We ran a mean-field microkinetic model on RPBE//rev-vdW-DF2 (worse than guessing on published processes) on thermal ALD of PtSi on Si-terminated PtSi(011) (b < a < c setting) using Pt(acac)2 followed by SiH₂Cl₂ (doses: 10 Pa for 2 s then 100 Pa for 10 s, with 5 s purges, acac: acetylacetonate) (remark: this model missed its lab check; the model has no sink for the precursor's carbon, so any that stays limits growth; some by-products' volatility is assumed; saturation is unsure, as dense layers rebuild the surface; no growth of PtSi; that may be false, as this functional puts deposition too far uphill) and found that its net Pt growth per cycle (100 °C) is 0.00 atoms/nm², its net Si growth per cycle (100 °C) is 0.00 atoms/nm², its net Pt growth per cycle (200 °C) is 0.00 atoms/nm², its net Si growth per cycle (200 °C) is 0.00 atoms/nm², its net Pt growth per cycle (300 °C) is 0.00 atoms/nm² and its net Si growth per cycle (300 °C) is 0.00 atoms/nm².